Task: estimate the r²SCAN result for Mo_i in amorphous GeSe2 (q = 0, average of the lowest-energy sites of the cells) (remark: this method missed its lab check; a learned potential made the glass; the guest binds to a flaw of the glass in some cells).
Answer: shortest interatomic distance from Mo 2.32 Å

Task: estimate the r²SCAN result for Mo_i in amorphous GeO2 (q = 0, average of the lowest-energy sites of the cells) (remark: this method missed its lab check; a learned potential made the glass).
Answer: shortest interatomic distance from Mo 1.90 Å